Computed values

Within r²SCAN, fergusonite terbium tantalate is found to have a Tb root mean square displacement (1D RMSD) at 0 K of 0.030 Å, a Ta root mean square displacement (1D RMSD) at 0 K of 0.027 Å and an O root mean square displacement (1D RMSD) at 0 K of 0.054 Å.